PBEsol+SOC run on Pd2Ni2Si (space group Cmmm) finished: near-Fermi-level density of states (DOS, window half-width ≈ 0.2 eV) = 0.684 states/eV per atom
HISS run on ZnAu2PdY4 (space group R-3m), +2% strain along [11-20], no Poisson relaxation finished: near-Fermi-level density of states (DOS, window half-width ≈ 0.2 eV) = 0.426 states/eV per atom